A surface Al atom (bonded to 4 O; 3.0 Å below the adsorbate-free surface's top heavy atom) beside the adsorbed product of the step O-H* + InMe3 → O-InMe2* + CH4 on amorphous Al2O3 surface at a coverage of 7.2 OH per nm² (coverage 0.90 per nm²) was studied in HSE06 ΔSCF on r2SCAN+rVV10 geometries (remark: its lab check passed, but had no case like this; one small patch, and a learned potential made the glass; the surface is metastable, as it has a lower form; its calibration, in a metal, may not carry over; the product may have lower forms), where its BE(Al 2p3/2) relative to E_vac of the surface prior to adsorption (single-line experimental calibration) equals 79.62 eV.